Computed values

Task: estimate the DFT-r2SCAN result for CaNi<sub>5</sub> (space group #191).
Answer: d ln M/d ln V 0.98 and B 137 GPa